Calculated properties

When Pm-3m TbMg(110) on R-3c Ga2O3(01-12) is calculated with r²SCAN+rVV10, the minimum atom–atom distance between film and substrate is 2.04 angstrom and the interface dipole is 0.02 eV.